Calculated properties

[r²SCAN] Ca2LaSbN (space group P4/mmm): ħω_p = 3.39 eV, root-mean-square Fermi velocity = 4.97 ×10⁵ m/s, product of electrical resistivity ρ and carrier mean free path λ = 22.2 ×10⁻¹⁶ Ω m², min. plasma freq. = 3.12 eV, largest intraband plasma frequency = 3.52 eV, resistivity scaling figure of merit ρλ for the best axis = 20.7 ×10⁻¹⁶ Ω m²
[r²SCAN] NiRh₃ (space group I4/mmm, no. 139): ħω_p = 6.32 eV, root-mean-square Fermi velocity = 4.41 ×10⁵ m/s, product of electrical resistivity ρ and carrier mean free path λ = 5.97 ×10⁻¹⁶ Ω m², min. plasma freq. = 5.55 eV, largest intraband plasma frequency = 6.68 eV, resistivity scaling figure of merit ρλ for the best axis = 5.60 ×10⁻¹⁶ Ω m²
[r²SCAN] MgSi (space group Cmcm, no. 63): ħω_p = 5.28 eV, root-mean-square Fermi velocity = 8.43 ×10⁵ m/s, product of electrical resistivity ρ and carrier mean free path λ = 16.2 ×10⁻¹⁶ Ω m², min. plasma freq. = 3.72 eV, largest intraband plasma frequency = 6.53 eV, resistivity scaling figure of merit ρλ for the best axis = 12.0 ×10⁻¹⁶ Ω m²
[r²SCAN] Eu4Ge4O11 (space group Cmm2): ħω_p = 1.81 eV, root-mean-square Fermi velocity = 1.07 ×10⁵ m/s, product of electrical resistivity ρ and carrier mean free path λ = 35.0 ×10⁻¹⁶ Ω m², min. plasma freq. = 0.41 eV, largest intraband plasma frequency = 2.64 eV, resistivity scaling figure of merit ρλ for the best axis = 21.9 ×10⁻¹⁶ Ω m²
[r²SCAN] VRh₂Pt (space group Amm2, no. 38): ħω_p = 3.82 eV, root-mean-square Fermi velocity = 3.17 ×10⁵ m/s, product of electrical resistivity ρ and carrier mean free path λ = 12.0 ×10⁻¹⁶ Ω m², min. plasma freq. = 3.63 eV, largest intraband plasma frequency = 4.16 eV, resistivity scaling figure of merit ρλ for the best axis = 10.3 ×10⁻¹⁶ Ω m²
[r²SCAN] Ti₆Ni₅Ir (space group C2/m, no. 12): ħω_p = 2.27 eV, root-mean-square Fermi velocity = 2.02 ×10⁵ m/s, product of electrical resistivity ρ and carrier mean free path λ = 21.0 ×10⁻¹⁶ Ω m², min. plasma freq. = 1.67 eV, largest intraband plasma frequency = 2.57 eV, resistivity scaling figure of merit ρλ for the best axis = 17.2 ×10⁻¹⁶ Ω m²
[r²SCAN] Rh5Zn (space group C2/m): ħω_p = 4.59 eV, root-mean-square Fermi velocity = 2.94 ×10⁵ m/s, product of electrical resistivity ρ and carrier mean free path λ = 7.98 ×10⁻¹⁶ Ω m², min. plasma freq. = 4.06 eV, largest intraband plasma frequency = 5.23 eV, resistivity scaling figure of merit ρλ for the best axis = 6.57 ×10⁻¹⁶ Ω m²
[r²SCAN] Y₄Ni₂C₅ (space group Pmm2, no. 25): ħω_p = 2.51 eV, root-mean-square Fermi velocity = 3.80 ×10⁵ m/s, product of electrical resistivity ρ and carrier mean free path λ = 31.0 ×10⁻¹⁶ Ω m², min. plasma freq. = 0.88 eV, largest intraband plasma frequency = 3.88 eV, resistivity scaling figure of merit ρλ for the best axis = 13.4 ×10⁻¹⁶ Ω m²
[r²SCAN] ScZrPt2Sn2 (space group R3m): ħω_p = 2.64 eV, root-mean-square Fermi velocity = 3.35 ×10⁵ m/s, product of electrical resistivity ρ and carrier mean free path λ = 25.2 ×10⁻¹⁶ Ω m², min. plasma freq. = 2.28 eV, largest intraband plasma frequency = 2.80 eV, resistivity scaling figure of merit ρλ for the best axis = 22.0 ×10⁻¹⁶ Ω m²
[r²SCAN] CaZn₁₃ (space group Fm3̄c, no. 226): ħω_p = 3.63 eV, root-mean-square Fermi velocity = 7.02 ×10⁵ m/s, product of electrical resistivity ρ and carrier mean free path λ = 28.9 ×10⁻¹⁶ Ω m²
[r²SCAN] La2Cu4AlSi3 (space group P-4m2): ħω_p = 4.59 eV, root-mean-square Fermi velocity = 6.43 ×10⁵ m/s, product of electrical resistivity ρ and carrier mean free path λ = 15.5 ×10⁻¹⁶ Ω m², min. plasma freq. = 3.64 eV, largest intraband plasma frequency = 5.00 eV, resistivity scaling figure of merit ρλ for the best axis = 13.0 ×10⁻¹⁶ Ω m²
[r²SCAN] SrRh₂Sn₄ (space group Pnma, no. 62): ħω_p = 3.46 eV, root-mean-square Fermi velocity = 5.78 ×10⁵ m/s, product of electrical resistivity ρ and carrier mean free path λ = 25.0 ×10⁻¹⁶ Ω m², min. plasma freq. = 1.93 eV, largest intraband plasma frequency = 5.28 eV, resistivity scaling figure of merit ρλ for the best axis = 11.1 ×10⁻¹⁶ Ω m²
[r²SCAN] Hf3N2 (space group R3m): ħω_p = 3.24 eV, root-mean-square Fermi velocity = 3.47 ×10⁵ m/s, product of electrical resistivity ρ and carrier mean free path λ = 17.6 ×10⁻¹⁶ Ω m², min. plasma freq. = 2.96 eV, largest intraband plasma frequency = 3.75 eV, resistivity scaling figure of merit ρλ for the best axis = 12.6 ×10⁻¹⁶ Ω m²
[r²SCAN] Y₃Ag₈ (space group C2/m, no. 12): ħω_p = 3.82 eV, root-mean-square Fermi velocity = 4.63 ×10⁵ m/s, product of electrical resistivity ρ and carrier mean free path λ = 17.6 ×10⁻¹⁶ Ω m², min. plasma freq. = 2.95 eV, largest intraband plasma frequency = 4.28 eV, resistivity scaling figure of merit ρλ for the best axis = 14.5 ×10⁻¹⁶ Ω m²
[r²SCAN] Y2Sc2Rh (space group C2/c): ħω_p = 2.04 eV, root-mean-square Fermi velocity = 2.06 ×10⁵ m/s, product of electrical resistivity ρ and carrier mean free path λ = 26.0 ×10⁻¹⁶ Ω m², min. plasma freq. = 1.96 eV, largest intraband plasma frequency = 2.09 eV, resistivity scaling figure of merit ρλ for the best axis = 25.1 ×10⁻¹⁶ Ω m²
[r²SCAN] PdAg2Bi (space group F-43m): ħω_p = 5.20 eV, root-mean-square Fermi velocity = 8.68 ×10⁵ m/s, product of electrical resistivity ρ and carrier mean free path λ = 16.5 ×10⁻¹⁶ Ω m²
[r²SCAN] La₃MgC₄ (space group C2/m, no. 12): ħω_p = 3.20 eV, root-mean-square Fermi velocity = 3.79 ×10⁵ m/s, product of electrical resistivity ρ and carrier mean free path λ = 19.6 ×10⁻¹⁶ Ω m², min. plasma freq. = 2.97 eV, largest intraband plasma frequency = 3.42 eV, resistivity scaling figure of merit ρλ for the best axis = 16.8 ×10⁻¹⁶ Ω m²
[r²SCAN] Sc3NiAu2Zn3 (space group P-62m): ħω_p = 4.66 eV, root-mean-square Fermi velocity = 4.70 ×10⁵ m/s, product of electrical resistivity ρ and carrier mean free path λ = 11.6 ×10⁻¹⁶ Ω m², min. plasma freq. = 4.10 eV, largest intraband plasma frequency = 5.63 eV, resistivity scaling figure of merit ρλ for the best axis = 7.51 ×10⁻¹⁶ Ω m²
[r²SCAN] Pd5Bi (space group Cmme): ħω_p = 3.78 eV, root-mean-square Fermi velocity = 4.01 ×10⁵ m/s, product of electrical resistivity ρ and carrier mean free path λ = 15.2 ×10⁻¹⁶ Ω m², min. plasma freq. = 3.57 eV, largest intraband plasma frequency = 4.13 eV, resistivity scaling figure of merit ρλ for the best axis = 13.0 ×10⁻¹⁶ Ω m²
[r²SCAN] AuTi₄N₃ (space group P6₃/mmc, no. 194): ħω_p = 3.09 eV, root-mean-square Fermi velocity = 3.51 ×10⁵ m/s, product of electrical resistivity ρ and carrier mean free path λ = 20.2 ×10⁻¹⁶ Ω m², min. plasma freq. = 3.01 eV, largest intraband plasma frequency = 3.13 eV, resistivity scaling figure of merit ρλ for the best axis = 18.5 ×10⁻¹⁶ Ω m²
[r²SCAN] NiCu₃ (space group Pmmm, no. 47): ħω_p = 6.11 eV, root-mean-square Fermi velocity = 5.84 ×10⁵ m/s, product of electrical resistivity ρ and carrier mean free path λ = 8.25 ×10⁻¹⁶ Ω m², min. plasma freq. = 5.90 eV, largest intraband plasma frequency = 6.24 eV, resistivity scaling figure of merit ρλ for the best axis = 7.39 ×10⁻¹⁶ Ω m²
[r²SCAN] B11 TiAu: ħω_p = 4.07 eV, root-mean-square Fermi velocity = 4.60 ×10⁵ m/s, product of electrical resistivity ρ and carrier mean free path λ = 14.0 ×10⁻¹⁶ Ω m², min. plasma freq. = 3.04 eV, largest intraband plasma frequency = 4.50 eV, resistivity scaling figure of merit ρλ for the best axis = 11.4 ×10⁻¹⁶ Ω m²
[r2SCAN+U] NiCrTeO6 (space group P-31c): ħω_p = 0.26 eV, root-mean-square Fermi velocity = 1.06 ×10⁵ m/s, product of electrical resistivity ρ and carrier mean free path λ = 849 ×10⁻¹⁶ Ω m², min. plasma freq. = 0.16 eV, largest intraband plasma frequency = 0.30 eV, resistivity scaling figure of merit ρλ for the best axis = 687 ×10⁻¹⁶ Ω m²
[r²SCAN] Nb₂V₃Mo₃ (space group Immm, no. 71): ħω_p = 6.37 eV, root-mean-square Fermi velocity = 5.21 ×10⁵ m/s, product of electrical resistivity ρ and carrier mean free path λ = 6.83 ×10⁻¹⁶ Ω m², min. plasma freq. = 5.14 eV, largest intraband plasma frequency = 7.32 eV, resistivity scaling figure of merit ρλ for the best axis = 5.41 ×10⁻¹⁶ Ω m²
[r²SCAN] ThIrSi₃ (space group I4mm, no. 107): ħω_p = 3.77 eV, root-mean-square Fermi velocity = 5.26 ×10⁵ m/s, product of electrical resistivity ρ and carrier mean free path λ = 20.0 ×10⁻¹⁶ Ω m², min. plasma freq. = 2.77 eV, largest intraband plasma frequency = 4.17 eV, resistivity scaling figure of merit ρλ for the best axis = 17.3 ×10⁻¹⁶ Ω m²
[r²SCAN] Hf₂Co₃CuAl₂ (space group P3m1, no. 156): ħω_p = 2.36 eV, root-mean-square Fermi velocity = 2.42 ×10⁵ m/s, product of electrical resistivity ρ and carrier mean free path λ = 23.0 ×10⁻¹⁶ Ω m², min. plasma freq. = 1.63 eV, largest intraband plasma frequency = 2.65 eV, resistivity scaling figure of merit ρλ for the best axis = 18.4 ×10⁻¹⁶ Ω m²
[r²SCAN] Zr₄Nb₂C₃S₃ (space group C2/c, no. 15): ħω_p = 3.85 eV, root-mean-square Fermi velocity = 4.73 ×10⁵ m/s, product of electrical resistivity ρ and carrier mean free path λ = 17.0 ×10⁻¹⁶ Ω m², min. plasma freq. = 2.16 eV, largest intraband plasma frequency = 4.54 eV, resistivity scaling figure of merit ρλ for the best axis = 12.5 ×10⁻¹⁶ Ω m²
[r²SCAN] Zr4AuZn3 (space group Pmm2): ħω_p = 3.13 eV, root-mean-square Fermi velocity = 3.04 ×10⁵ m/s, product of electrical resistivity ρ and carrier mean free path λ = 16.0 ×10⁻¹⁶ Ω m², min. plasma freq. = 1.21 eV, largest intraband plasma frequency = 3.99 eV, resistivity scaling figure of merit ρλ for the best axis = 10.3 ×10⁻¹⁶ Ω m²
[r²SCAN] La₄Cu₂N (space group I4/mmm, no. 139): ħω_p = 3.10 eV, root-mean-square Fermi velocity = 3.34 ×10⁵ m/s, product of electrical resistivity ρ and carrier mean free path λ = 19.2 ×10⁻¹⁶ Ω m², min. plasma freq. = 1.75 eV, largest intraband plasma frequency = 3.59 eV, resistivity scaling figure of merit ρλ for the best axis = 14.8 ×10⁻¹⁶ Ω m²
[r²SCAN] CaCeH₅ (space group I4₁md, no. 109): ħω_p = 0.54 eV, root-mean-square Fermi velocity = 0.98 ×10⁵ m/s, product of electrical resistivity ρ and carrier mean free path λ = 285 ×10⁻¹⁶ Ω m², min. plasma freq. = 0.51 eV, largest intraband plasma frequency = 0.56 eV, resistivity scaling figure of merit ρλ for the best axis = 279 ×10⁻¹⁶ Ω m²
[r²SCAN] La₂AgAu₃Sn₄ (space group P4̄m2, no. 115): ħω_p = 4.01 eV, root-mean-square Fermi velocity = 5.96 ×10⁵ m/s, product of electrical resistivity ρ and carrier mean free path λ = 19.7 ×10⁻¹⁶ Ω m², min. plasma freq. = 3.18 eV, largest intraband plasma frequency = 4.37 eV, resistivity scaling figure of merit ρλ for the best axis = 16.8 ×10⁻¹⁶ Ω m²
[r²SCAN] V7S8 (space group C2): ħω_p = 0.66 eV, root-mean-square Fermi velocity = 0.58 ×10⁵ m/s, product of electrical resistivity ρ and carrier mean free path λ = 77.8 ×10⁻¹⁶ Ω m², min. plasma freq. = 0.51 eV, largest intraband plasma frequency = 0.72 eV, resistivity scaling figure of merit ρλ for the best axis = 68.9 ×10⁻¹⁶ Ω m²